Simulation summary

Compound	Functional	Density of states within about 0.2 eV of the Fermi level [states/eV per atom]	Spin polarisation near the Fermi level [%]	Largest spin moment on one atom [μB]
β-U2N3	PBEsol	1.004	72.70	1.107